When Zn12SiGe5O24 (P1) is calculated with PBEsol, the transverse wave speed c_T in a polycrystalline solid is 2.504 km s⁻¹ and the Debye temperature from elastic constants is 356.9 K. We ran r2SCAN on the (110) surface of WMn2Al (Fm-3m) (6.2 Å film) (remark: doubtful) and found that its workfunction is 4.81 eV.